Computed values

CHCCO/Rh(100) by rev-vdW-DF2 (remark: this method missed its lab check) => reaction energy to form it from the gases CH4, H2O and H2 3.37 eV
oxygen interstitial close to the amorphous Al2O3/amorphous In3GaZn2O8 interface, 6.2 Å into the amorphous In3GaZn2O8 from interface 2, bonded to 1 In + 2 O at charge +2, bonded to 2 In + 1 Zn at charge -2, Fermi level at the VBM of amorphous In3GaZn2O8, against O2 molecules by r²SCAN (remark: one site in one model; the defect moves or rebonds away from this site; its depth differs with its charge; not checked against measurements) => E_form(q = -1) 1.25 eV
germanium vacancy close to the Ge(001)/HfO2 interface, 1.8 Å from interface 1 into the Ge, upper (001) Ge face in contact with HfO2, 4×Ge bonds at the site, EF at Ge valence-band top, chemical potential from Ge by HISS (remark: one site in one model; the defect moves or rebonds away from this site; includes a wider rearrangement of the stack; not checked against measurements) => E_form(q = +4) -2.99 eV, E_form(q = +3) -2.95 eV, E_form(q = +2) -2.68 eV
SiH3SiHSiH3 on Ni/Si-terminated NiSi(111) with 7.8 preadsorbed Ni atoms/nm², A = 1.16 nm² by RPBE//rev-vdW-DF2 (remark: the same calculation in rev-vdW-DF2 missed its lab check on clean surfaces; an adsorbed state may be short-lived) => formation energy referenced to gas-phase SiH4 and H2 -1.95 eV, weakening of adsorption relative to the clean surface (positive if weaker) -1.64 eV
SiBr on the Sc/Si-terminated ScSi(010) surface (c < a < b setting) by RPBE//rev-vdW-DF2 (remark: the same calculation in rev-vdW-DF2 missed its lab check; an adsorbate has partly split; some starts fell apart, so it may be short-lived) => reaction energy to form it from the gases SiH4, HBr and H2 -1.64 eV
CH3C(CH)O adsorbed on Al/Cu-terminated η2-CuAl(001) (axes b < c < a) by r2SCAN+rVV10//rev-vdW-DF2 (remark: the same calculation in rev-vdW-DF2 missed its lab check) => reaction energy to form it from the gases CH4, H2O and H2 2.07 eV
cyclo[C(CH)CCCHCH(O)] adsorbed on Ir(100) by rev-vdW-DF2 (remark: this method missed its lab check) => reaction energy to form it from the gases CH4, H2O and H2 7.31 eV
atomic N adsorbed on Al/Co-terminated CoAl(110) precovered with 14.3 Al per nm², 0.91 nm² cell by optB88-vdW//rev-vdW-DF2 (remark: the same calculation in rev-vdW-DF2 missed its lab check on clean surfaces; the surface itself rearranges) => formation energy referenced to gas-phase NH3 and H2 -1.18 eV, weakening of adsorption relative to the clean surface (positive if weaker) -1.19 eV